Computed values

amorphous form of InGaZnO$_{4}$, O atom (of a hydroxyl; neighbours Zn at 2.02 Å (which has 5 O), Zn at 2.06 Å (5 O), In at 2.22 Å (6 O); H at 0.973 Å; 0.97 Å from the defect) at interstitial H (charge -1; as a hydroxyl; nearest metals Zn at 2.4 Å, Zn at 2.5 Å, Ga at 2.5 Å, Ga at 2.5 Å and In at 2.8 Å) | r2SCAN (remark: not checked against measurements; a learned potential made the glass; metals trap two of the electrons, and in HSE06 such forms are almost never as stable as charge +1; without the cell's charged background, about 0.2 eV higher per unit of positive charge; with the core hole its sign may differ) | initial-state O 1s core-level binding energy shift relative to the O average in the defect-free film: 0.41 eV | O 1s BE shift (initial state only, same atom, defective minus pristine): 0.54 eV